Computed values

- VCoSi in R-3m, neutral H interstitial, 24-atom cell, from the pure elements: DFT (PBEsol) energy of formation 0.0 eV
- rhombohedral As3SeTe4Y8 in R-3m, neutral missing Y atom (V_Y) (next to 3 As and 3 Te), 32 atoms per supercell, pure elements as reference: DFT (r2SCAN) (remark: doubtful) energy of formation 2.2 eV
- tetragonal InSbTe2 in P4/mmm, neutral Sb on the In site (Sb_In), 32 atoms per supercell, pure elements as reference: DFT (r2SCAN) (remark: doubtful) energy of formation 1.0 eV
- trigonal AlCHf3N in P-3m1, neutral native Hf interstitial (Hf_i), 48 atoms per supercell, pure elements as reference: BEEF-vdW (remark: doubtful: it includes the strain energy of another functional's geometry) energy of formation 2.2 eV
- cubic Fe8Mn3Si5 in Pm-3m, neutral missing Si atom (V_Si) (site 3 of 3), 32 atoms per supercell, pure elements as reference: optPBE-vdW (remark: doubtful: it includes the strain energy of another functional's geometry) energy of formation 2.5 eV
- monoclinic ordered InAs0.8Sb0.2 in Cm, neutral missing In atom (V_In) (next to 4 As), 30 atoms per supercell, pure elements as reference: DFT (r2SCAN) (remark: doubtful) energy of formation 3.7 eV
- trigonal FeMnSi in P3m1, neutral Si on the Fe site (Si_Fe) (next to 2 Mn and 6 Si), 36 atoms per supercell, pure elements as reference: PET-OMat-S (machine-learned potential) (remark: not the ground state) energy of formation 1.8 eV
- orthorhombic CsF7Y2 in Cmmm, neutral missing F atom (V_F) (site 3 of 3), 40 atoms per supercell, pure elements as reference: DFT (r2SCAN) energy of formation 6.8 eV
- orthorhombic Ni3Pt in Cmmm, neutral missing Ni atom (V_Ni) (site 2 of 3), supercell size: 32 atoms, chemical potential limit: Ni-rich: GAM (remark: doubtful: it includes the strain energy of another functional's geometry) energy of formation 1.8 eV
- GeSi3 in P3m1, neutral Si vacancy (site 4 of 6), 32-atom cell, Ge-rich: PET-OMAD-S (machine-learned potential) energy of formation 3.4 eV
- Sr5Cu2O8 in I4/mmm, neutral N interstitial, 45-atom cell, from the pure elements: DFT (PBEsol) energy of formation 2.7 eV
- Ba3Ti2PbO9 in P-3m1, neutral Pb interstitial, 30-atom cell, from the pure elements: r2SCAN+rVV10 energy of formation 6.6 eV
- trigonal Cu2Pt7 in P-31m, neutral interstitial B atom (B_i), supercell size: 27 atoms, chemical potential limit: Pt-rich: hybrid DFT (HSE06) (remark: doubtful: it includes the strain energy of another functional's geometry) energy of formation -0.4 eV
- triclinic As5Ga2In4Sb in P1, neutral missing Ga atom (V_Ga) (site 2 of 2), 24 atoms per supercell, pure elements as reference: DFT (r2SCAN) (remark: doubtful) energy of formation 2.5 eV
- cubic H6IrNaRa in F-43m, neutral interstitial O atom (O_i), 36 atoms per supercell, pure elements as reference: PBEsol+D3(BJ)-ATM (remark: doubtful) energy of formation 2.0 eV
- trigonal Al5InP3Sb3 in P3m1, neutral missing P atom (V_P) (site 1 of 3), 48 atoms per supercell, pure elements as reference: DFT (PBEsol) (remark: doubtful) energy of formation 2.7 eV
- Pd2CuIn in P4/mmm, neutral Cu-on-Pd antisite, 32-atom cell, from the pure elements: DFT (r2SCAN) energy of formation 1.0 eV
- orthorhombic Al3As3In2Sb2 in Imm2, neutral missing As atom (V_As) (site 1 of 3), 50 atoms per supercell, pure elements as reference: DFT (r2SCAN) energy of formation 3.2 eV
- trigonal C3GeSi3Sn in P3m1, neutral missing Sn atom (V_Sn) (site 1 of 2), 48 atoms per supercell, pure elements as reference: DFT (r2SCAN) energy of formation 3.8 eV
- trigonal BaCaCu2Si2 in P-3m1, neutral missing Ca atom (V_Ca), 24 atoms per supercell, pure elements as reference: optB86b-vdW (remark: doubtful: it includes the strain energy of another functional's geometry) energy of formation 3.9 eV
- tetragonal Ga2PtRu in P4/mmm, neutral Ru on the Ga site (Ru_Ga), 32 atoms per supercell, pure elements as reference: DFT (r2SCAN) energy of formation 2.3 eV
- tetragonal Ag3CuI4 in I-42m, neutral missing Cu atom (V_Cu), 32 atoms per supercell, pure elements as reference: SCAN (remark: doubtful: it includes the strain energy of another functional's geometry) energy of formation 0.1 eV
- trigonal Au3Bi5Sb in P31m, neutral missing Bi atom (V_Bi) (12-fold site), 27 atoms per supercell, pure elements as reference: DFT (r2SCAN) (remark: doubtful: it includes the strain energy of another functional's geometry) energy of formation 0.2 eV
- tetragonal Nb4SiZn in P4/mcc, neutral missing Si atom (V_Si), 24 atoms per supercell, pure elements as reference: PET-OMAD-S (machine-learned potential) energy of formation 3.4 eV
- trigonal ordered Cd0.5Hg0.5Se in P3m1, neutral missing Hg atom (V_Hg) (site 2 of 3), 36 atoms per supercell, pure elements as reference: MS1 (remark: doubtful: it includes the strain energy of another functional's geometry) energy of formation 2.4 eV
- cubic AlY2Zn in Fm-3m, neutral Zn on the Al site (Zn_Al), 32 atoms per supercell, pure elements as reference: DFT (PBEsol) energy of formation 0.2 eV
- rhombohedral Mn3Ru3V2 in R3m, neutral missing Ru atom (Va_Ru) (site 2 of 3), 32 atoms per supercell, pure elements as reference: MS-PBEl (remark: doubtful: it includes the strain energy of another functional's geometry) energy of formation 2.2 eV
- monoclinic AlAsGa7P7 in Cm, neutral missing P atom (V_P) (site 6 of 7), 32 atoms per supercell, pure elements as reference: r2SCAN+D3(BJ)-ATM energy of formation 3.7 eV
- Ti8C3N4 in C2/m, neutral Ti vacancy (next to 3 C and 2 N), 30-atom cell, from the pure elements: DFT (r2SCAN) energy of formation 5.4 eV
- rhombohedral Ge2NiSr in R-3m, neutral Ge on the Ni site (Ge_Ni), 32 atoms per supercell, pure elements as reference: DFT (PBEsol) energy of formation 1.3 eV
- monoclinic C2Hf8N3 in C2/m, neutral missing Hf atom (V_Hf) (next to 2 C and 2 N), 26 atoms per supercell, pure elements as reference: optPBE-vdW (remark: doubtful: it includes the strain energy of another functional's geometry) energy of formation 4.5 eV
- rhombohedral Br6MnNa2Pb in R3, neutral missing Na atom (V_Na) (site 2 of 2), 30 atoms per supercell, pure elements as reference: r2SCAN+rVV10 (remark: doubtful: it includes the strain energy of another functional's geometry) energy of formation 4.0 eV